Computed values

compound; symmetry; system; method; remark; IP (HSE06, most stable facet) [eV]; EA (HSE06) [eV]
monoclinic RbLi2Bi3Se3S3(001) slab; C2/m; -; HSE06, as a correction to r2SCAN+rVV10; -; 2.56; 0.69
rhombohedral Lu2Sc2O4(OH)2Se(0001) slab; R-3m; -; HSE06, as a correction to r2SCAN+rVV10; -; 2.45; -0.55
monoclinic LiCd4Zn6InS12(001) slab; P2/m; -; HSE06, as a correction to r2SCAN+rVV10; -; 7.24; 4.82
tetragonal RbBa2O(PO4); I4/mcm; (112) facet; HSE06, as a correction to r2SCAN; about 0.4 eV more on a face of like energy; 2.94; -1.43
monoclinic LiCdZnInS4(001) slab; P2/m; -; HSE06, as a correction to r2SCAN+rVV10; -; 7.18; 4.61
monoclinic Ge4Se7F2(001) slab; C2; -; HSE06, as a correction to r2SCAN+rVV10; -; 6.93; 4.15
monoclinic Ba3PO4N(100) slab; P21/c; -; HSE06, as a correction to r2SCAN; -; 3.39; -1.24
Y2HgSe2S2; P-3m1; (01-11) surface; HSE06, as a correction to r2SCAN+rVV10; about 0.6 eV more on a face of like energy; 6.23; 3.56
monoclinic RbNb3O7(O2); C2/m; (100) facet; HSE06, as a correction to r2SCAN; -; 5.61; 1.99